First-principles data

We ran r²SCAN+D4 on Cd(OH)$_2$ (#157) and found that its net spin moment is 0.00 μB/atom.
We ran r²SCAN on Ti3NbO8 (P2/m) (remark: the magnetic order is undecided) and found that its largest local moment is 0.11 μ_B, its spontaneous magnetization is 0.05 T, its absolute spin polarisation at the Fermi level is 64 % and its energy advantage of parallel spin alignment over the best alternative arrangement is 2 meV per magnetic atom.
We ran HSE06 on LiBeOF (P-3m1) and found that its calculated minimum direct band gap is 9.71 eV.
When ScMgCu$_4$Si$_4$ (#123) (non-spin-polarized) is calculated with r²SCAN, the mass per unit volume is 4.93 g/cm^3, the cohesion energy is 4.30 eV atom⁻¹ and the DOS at the Fermi level is 0.25 per eV per atom.
When Tl$_2$MgSnSe$_4$ (#132) is calculated with r²SCAN+rVV10, the ΔH$_f$ is -0.69 eV atom⁻¹.
We ran r²SCAN+rVV10 on CaPb$_2$Sb$_2$ (#166) and found that its V/N is 32.7 A^3/atom.
We ran HSE06 on Na3CuSeCl2 (P4/nmm) and found that its calculated bandgap is 1.85 eV.
We ran r²SCAN on MnH2 (Fm-3m) and found that its net spin moment is 1.00 μB/atom.